First-principles data

We ran r2SCAN on sodium tetraborate (Na2B4O7) (C2) and found that its net magnetization is 0.00 Bohr magnetons per atom.